When Ti$_2$Se$_3$Te (P$\bar{6}$m2) is calculated with r2SCAN+rVV10, the density of states within about 0.4 eV of the Fermi level is 0.554 states/eV per atom. We ran PET-MAD-S 1.6 (machine-learned potential) on Al$_2$Ga$_3$P$_2$Sb$_3$ (R3m) and found that its lowest optical phonon at the zone centre (negative if imaginary) is 37.83 cm⁻¹, its mean lattice thermal conductivity at 300 K is 17.67 W/(m K), its lattice thermal conductivity across the c axis at 300 K is 20.73 W/(m K) and its mean lattice thermal conductivity at 300 K with a single isotope of each element is 17.96 W/(m K).